Simulation summary

Ir2Ni (Immm, orthorhombic) was studied in DFT (PBEsol), where its softest optical mode frequency at q = 0 (negative if unstable) equals 152.4 cm^-1, its electron-phonon coupling parameter equals 0.335 and its conduction-electron mean free path at 300 K equals 6.314 nm.